{"formula": "I-covered NiSi(111) surface with Ni/Si termination (atomic I adlayer)", "case": "1.16 nm² cell", "xc": "optB88-vdW//rev-vdW-DF2", "remark": "not checked against measurements; at best metastable in rev-vdW-DF2", "mean formation energy per adsorbate (8.6 per nm², against I2(g)) [eV]": -0.90}